Crystal & Space group & System & Theory & Remark & Result \\
\hline
β-Si3N4 & - & Y dopant on a Si site, charge +1, spin 1, about Cs symmetry, nucleus: N with 2 Si at 1.68 Å and 1 Y at 2.20 Å, 3.0 Å from the atom with the most spin & HSE06 & - & ¹⁴N HFC principal value A_ii (lowest in magnitude) 2.78 MHz; ¹⁴N A-tensor eigenvalue of intermediate magnitude 2.80 MHz; largest-magnitude principal value of the ¹⁴N hyperfine tensor 5.49 MHz; core contribution to A_iso(¹⁴N) -0.70 MHz \\
rutile GeO2 & P42/mnm & Ge vacancy, charge -3, spin 1/2, about C1 symmetry, nucleus: O with 2 Ge at 1.91 to 1.92 Å, with the most spin & r2SCAN on HSE06 geometries & - & e²qQ/h for ¹⁷O -10.9 MHz; Voronoi atomic spin population ρ 0.772 electrons \\
isolated Bi atom on defective free-standing ML 1H-TaS2 (one V_S, upper S sublayer) & - & at its adsorption site for approach from above & rev-vdW-DF2 & the same calculation in r2SCAN+rVV10 missed its lab check & atom height above the monolayer mid-plane 2.38 Å \\
Ru_Ni defect 1.7 Å beneath the Ni/Si-terminated (111) surface of NiSi & - & axis convention b < a < c & rev-vdW-DF2 & - & signed vertical distance of Ru above the clean slab's top atoms -1.50 Å; Δr(Ru) relative to the lattice site 0.19 Å; r(Ru–nearest Si) 2.31 Å; r(Ru–nearest Ni) 2.72 Å; Bader net atomic charge Q(Ru) -1.06 e; maximum atomic displacement d_max in the host 0.34 Å \\
methylated a-SiO2 slab modeling SiOCH, bearing 2.8 Si-CH3 groups and 1.4 OH groups per nm² & - & reaction O-H* + RuCpEt(CO)2 → O-RuEt(CO)2* + CpH (RuCpEt(CO)2 = dicarbonyl(cyclopentadienyl)(ethyl)ruthenium), 1.45 nm² supercell, gas pressure 10 Pa & transition-state theory on HSE06-D3(BJ)//r2SCAN+rVV10 & not checked against measurements; one patch of a glass that a learned potential made; the slab may have a lower form & Arrhenius activation energy for desorption of the gaseous product at 250 °C 0.89 eV; log10 k_des (k_des in s⁻¹) for the gaseous product at 250 °C 8.9 \\
alpha-As2Te3 & C2/m & Sn on Te's site, on the 4i site with 3 As neighbours at a mean 2.80 Å & r2SCAN+rVV10 with HSE06 band edges & a further charge may be stable; a charge may not be stable; this method missed its lab check & lowest stable charge state -2 e \\
clean RuAl(110) slab & - & C atom (in C10H9Co2O4; bonded to C and 2 Co, and to 2 Ru of the surface) of reacted dicobalt hexacarbonyl tert-butylacetylene (split into C10H9Co2O4 (on Al and Ru), 2 × CO (on Ru) and H (on Ru)), θ = 1.00 nm⁻² & r2SCAN on r2SCAN+rVV10 geometries & other products may be lower & net Bader charge of the carbon atom in the ground state -0.69 e; atoms-in-molecules (AIM) charge on C with the core vacancy present and its charge counted -1.28 e; number of electrons gained by the adsorbate on core-hole formation from Bader analysis, which overestimates the charge transfer 1.05 \\
vacuum-separated HfO2 (100) slab containing 6 cation planes and constructed from the antipolar orthorhombic structure (space group Pbca) & - & indices based on a 10.0 × 5.2 × 5.0 Å unit cell, F substituted for 1 O per 26 Å² on each face, 2 F per O removed & r2SCAN+rVV10 & not checked against measurements & longitudinal surface stress along the 5.04 Å edge of the surface cell (negative if compressive) -1.50 N/m; surface stress f_⊥ (perpendicular to the 5.04 Å cell edge, positive for tension) 0.64 N/m; magnitude of the shear component of the surface stress along the 5.04 Å axis 0.00 N/m \\
otherwise H-covered GaN(0001) & - & reaction Mg(C5H5)2(g) + NH2* → NH(MgC5H5)* + C5H6(g) (exchange with a surface group; the two bonds swap partners) at a surface Ga atom, H on three top atoms in four, a neighbouring Ga bears H, 1.05 nm² cell & rev-vdW-DF2//r2SCAN+rVV10 & not checked against measurements; the surface rearranged as it relaxed & energy barrier measured from an intermediate 1.86 eV; transition-state energy relative to the separated reactants 0.46 eV; reverse reaction barrier measured from an intermediate 1.14 eV \\
substitutional Al on the Si site at the Si-terminated CoSi2(111)/Ta-terminated WC-type TaN(0001) coincidence interface & - & interfacial solute density of one atom per 0.86 nm², 7:12 surface cells in coincidence at 10.9°, TaN side strained by -2.2% and -2.2% & r²SCAN & this method missed its lab check; an idealized interface, with no sites tried inside the TaN; the conductor would break within itself first & effect of solute on work of separation, per solute atom, Rice-Wang (positive = cohesion-enhancing, negative = embrittling), CoSi2-side fracture surface carrying the solute 0.32 eV; solute effect on work of separation, ΔW_sep per unit area, solute on the CoSi2 cleavage surface 0.06 J/m2 \\
amorphous indium gallium zinc oxide with an atomic ratio of In:Ga:Zn = 5:1:6 & - & Zn atom (neighbours O at 1.91, 1.91 and 2.05 Å; nearest metal Zn at 2.87 Å; 1.92 Å from the defect) with the most spin in its sphere at an O vacancy (charge +1; the missing O was bonded to 1 In and 2 Zn; nearest metals Zn at 1.9 Å, Zn at 1.9 Å, In at 2.3 Å, Zn at 2.8 Å and Zn at 3.1 Å) & LAK on r2SCAN geometries & not checked against measurements; a learned potential made the glass; it may ionize in a larger cell; the isotropic part lacks core polarization; this form is never the stable one in HSE06 & isotropic part of the ⁶⁷Zn hyperfine interaction 153 MHz; principal value of A(⁶⁷Zn) with the smallest magnitude 142 MHz; ⁶⁷Zn hyperfine principal value (intermediate in magnitude) 147 MHz; ⁶⁷Zn hyperfine tensor eigenvalue of greatest magnitude 170 MHz \\
RhAl & Pm-3m & free-standing 1.05 nm thick (110) film, 5 atomic layers thick, top surface covered by an ordered nitrogen overlayer at 8 atoms nm⁻², T = 300 K, current ∥ [001] & r²SCAN & not checked against measurements; magnetic here, unlike the bulk, perhaps spuriously; functionals differ widely on its moments; the adsorbed layer is unstable against desorbing as molecules & conductance per unit width in the ballistic limit (Fermi energy shifted by -0.2 eV) 8.92 G₀/nm; conductance per unit width in the ballistic limit (Fermi energy shifted by -0.1 eV) 8.57 G₀/nm; conductance per unit width in the ballistic limit (Fermi energy shifted by +0.1 eV) 7.06 G₀/nm; conductance per unit width in the ballistic limit (Fermi energy shifted by +0.2 eV) 6.63 G₀/nm \\
amorphous indium gallium zinc oxide with an atomic ratio of In:Ga:Zn = 1:1:2 & - & In atom (neighbours O at 2.08, 2.09, 2.14, 2.22 and 2.23 Å; nearest metal Zn at 3.04 Å; 4.62 Å from the defect) at an O vacancy holding two H (charge +1; as H2; the missing O was bonded to 2 In and 2 Zn; nearest metals In at 2.1 Å, Zn at 2.3 Å, In at 2.6 Å, Zn at 3.0 Å and Ga at 3.4 Å) & HSE06 on r2SCAN geometries & a learned potential made the glass; it may ionize in a larger cell; this form is never the stable one in HSE06 & integrated s spin density within the atom's PAW sphere 0.003 electrons; atomic p spin population (PAW sphere) 0.000 electrons; d component of the site-projected spin magnetisation (PAW sphere) 0.000 electrons \\
gaseous Rh(CO)2(NO) & - & name: dicarbonyl(nitrosyl)rhodium & binary-encounter-Bethe (BEB) theory on Hartree-Fock orbitals with an ωB97M-V threshold & not checked against measurements; Hartree-Fock's electronic state may differ from DFT's & σ_max (total electron-impact ionization) 12.9 Å²; electron impact energy at maximum σ_ion 94 eV \\
bond scission of adsorbed IrO(CH2CHCH2) that gives Ir(CH2CHCH2)* and O* on iridium (211) & - & - & harmonic transition-state theory on RPBE//rev-vdW-DF2 & the barrier may be too low, as DFT didn't follow the whole path & log10(k_1/s⁻¹), forward step, T = 200 °C 10.2; log10(k_1/s⁻¹), forward step, T = 300 °C 10.8; log10(k_1/s⁻¹), forward step, T = 400 °C 11.2; log10 of the reverse reaction rate per site in s⁻¹ at unit coverages and 300 °C 3.0 \\
gas-phase dissociative electron attachment e⁻ + Sn(allyl)Me3 → SnMe3 + allyl⁻ & - & - & B2GP-PLYP-D3(BJ)//ωB97X-D3(BJ) & not checked against measurements & thermodynamic threshold energy at 0 K 1.90 eV \\